Simulation summary

According to RPBE ΔSCF on r2SCAN+rVV10 geometries, a surface Ir atom (bonded to O and 9 Ir, and to Hf of the adsorbate; 1.3 Å below the adsorbate-free surface's top heavy atom) beside reacted HfI4 (split into HfI3 (on Ir and O) and I (on Ir)) on Ir(111) slab with a p(2×2) array of O adatoms in threefold fcc positions (¼ monolayer) (adsorbed at an areal density of 0.98/nm²) (remark: its lab check passed, but had no case like this; other products may be lower) has a core-level Ir 4f7/2 binding energy (from the Fermi level, calibrated to one measured line) of 60.68 eV and a core-level Ir 4f7/2 binding-energy shift (relative to the substrate's own line) of -0.13 eV.